Within HSE, a nanosheet of PtSe₂ is found to have a calculated largest gap near EF of 1.960 eV and a calculated energy separation between the highest filled and lowest empty states of 1.960 eV.